Calculated properties

6-atom Rh cluster on CH3-terminated Si(111), with one CH3 per top-layer Si atom, best structure from the search, no reaction with the substrate by rev-vdW-DF2 (remark: the same calculation in r2SCAN+rVV10 missed its lab check; may include a change of the surface itself; an atom lies within the surface; includes the cost of raising sunken adatoms to the surface; rests on an intact structure that is metastable against reacting with the surface) => binding energy per atom against isolated adatoms (positive if bound) -1.37 eV, energy to detach one atom as an isolated adatom -0.81 eV
3-atom Cu cluster on TiN(111) terminated by a complete NH layer at the positions of the next N layer, best structure from the search, no reaction with the substrate by GGA-PBEsol (remark: the same calculation in r2SCAN+rVV10 missed its lab check; an idealized termination) => binding energy per atom against isolated adatoms (positive if bound) 0.13 eV, energy to detach one atom as an isolated adatom 0.33 eV, energy per atom relative to the bulk metal 1.58 eV, binding energy per atom against free atoms (positive if bound) 2.50 eV
Sn 2-atom cluster on α-cristobalite SiO2(101) with 4.9 F per square nanometre, best structure from the search, no reaction with the substrate by HSE06+D3(BJ)//r2SCAN+rVV10 (remark: the same calculation in r2SCAN+rVV10 missed its lab check; the flat form isn't level) => binding energy per atom against isolated adatoms (positive if bound) 1.10 eV, energy to detach one atom as an isolated adatom 2.21 eV, binding energy per atom against free atoms (positive if bound) 1.46 eV
4-atom Pt nanocluster on the hydroxylated α-Al2O3(0001) surface carrying 15.3 bridging OH per nm², best structure from the search, no reaction with the substrate by r2SCAN+rVV10 (remark: this method missed its lab check) => binding energy per atom against isolated adatoms (positive if bound) 1.57 eV, energy to detach one atom as an isolated adatom 2.22 eV, energy per atom relative to the bulk metal 2.56 eV, binding energy per atom against free atoms (positive if bound) 3.55 eV, energy to split into adsorbed clusters of 2 and 2 atoms 2.65 eV